When c-GaN:Mg ([Mg] = 10^16 cm⁻³, growth temperature 750 °C, anion share 1) is calculated with VASP (PBEsol), the acceptor ionisation energy is 0.127 eV.
When Cu2O grown in a hydrogen ambient (10^0 bar, 350 °C, anion share 1) with Mg at a doping level of 10^19.6 cm⁻³ is calculated with our DFT code (r2SCAN) (remark: hydrogen from H2 or its compound with the anion, whichever gives it the lower chemical potential), the acceptor ionisation energy is 0.145 eV.
We ran HSE (33% exact exchange) with charged-cell correction on GaAs with 10^19.7 zinc dopant atoms per cubic centimetre, synthesized at 1000 °C with the anion share set to 0.65 and found that its acceptor ionisation energy is 0.0236 eV.
We ran VASP (PBEsol with hybrid band edges) on GeO2, doped with 10^15 cm⁻³ Ga, grown at 1100 °C with anion share 1 and 10^0 bar of hydrogen, annealed at 1025 °C (remark: hydrogen from H2 or its compound with the anion, whichever gives it the lower chemical potential) and found that its acceptor ionisation energy is 0.178 eV.
When CuGaSe2:Zn ([Zn] = 10^20.7 cm⁻³, growth temperature 650 °C, anion share 1, Cu share 1) is calculated with VASP (PBEsol), the acceptor ionisation energy is 0.0408 eV and the μ − μ_sat is -0.175 eV.
We ran HSE (33% exact exchange) with charged-cell correction on lithium-doped ZnO with a dopant concentration of 10^16.5 cm⁻³, annealed at 950 °C after growth at 1200 °C, an anion share of 0.85 and a hydrogen partial pressure of 10^0 bar (remark: hydrogen from H2 or its compound with the anion, whichever gives it the lower chemical potential) and found that its acceptor ionisation energy is 0.499 eV.
We ran VASP (PBEsol with hybrid band edges) on zinc-doped GaSb with a dopant concentration of 10^20.52 cm⁻³, annealed at 350 °C after growth at 700 °C, an anion share of 0.6 and a hydrogen partial pressure of 10^−3 bar and found that its acceptor ionisation energy is 0.0107 eV and its log10 of the solubility limit in cm⁻³ is 20.36.
When 4H-SiC, doped with 10^20.2 cm⁻³ Al, grown at 2200 °C with anion share 1 and 10^−1 bar of hydrogen, annealed at 1200 °C is calculated with HSE06 with charged-cell correction (remark: hydrogen from H2 or its compound with the anion, whichever gives it the lower chemical potential), the acceptor ionisation energy is 0.213 eV.
We ran HSE (25% exact exchange, 33% in cubic BN) on BAs with 10^19.67 beryllium dopant atoms per cubic centimetre, synthesized at 875 °C with the anion share set to 0.6 and found that its acceptor ionisation energy is 0.0488 eV.
We ran VASP (PBEsol with hybrid band edges) on AlN with 10^16.5 magnesium dopant atoms per cubic centimetre, synthesized at 1400 °C with the anion share set to 1 and found that its acceptor ionisation energy is 1.22 eV.